Simulation summary

crystal	system	functional	remark	principal ⁶⁷Zn hyperfine value (smallest in size) [MHz]	principal ⁶⁷Zn hyperfine value (middle in size) [MHz]	principal ⁶⁷Zn hyperfine value (largest in size) [MHz]
zinc oxide (ZnO)	substitutional Se on the O site, charge +1, spin 1/2, about C1 symmetry, nucleus: Zn with 3 O at 1.93 to 1.95 Å and 1 Se at 2.39 Å, 2.39 Å from the atom with the most spin	HSE06	the isotropic part lacks core polarization	-9.81	-16.4	-19.4